Simulation summary

V5O6 (C2/m, #12) by HSE06 → magnetic moment 0.00 μB per atom
monoclinic Nb6C5 by r²SCAN → density 7.62 g/cm³, energy above competing phases -66 meV/atom, cohesive energy 7.66 eV/atom, states at Fermi level 0.36 per eV per atom
Cd4Ba3O7 (C2/m, #12) by HSE06 → computed band gap 1.94 eV
Ba7ThTa15MoO48 (P3) by r²SCAN → density 7.20 g/cm³, energy above competing phases 53 meV/atom, cohesive energy 7.12 eV/atom
Ta2C (Cmce), (111) surface by r²SCAN → work function 4.19 eV
Mg2CrVN4 (P2/m), (111) surface by r²SCAN → ionization energy 3.81 eV
Al3CuBaN4 (P-1, #2) by HSE06 → formation energy -0.96 eV per atom
LaLi6Sb2As (R3m, #160) by r²SCAN+rVV10 → density 4.25 g/cm³, energy above competing phases 12 meV/atom, cohesive energy 3.20 eV/atom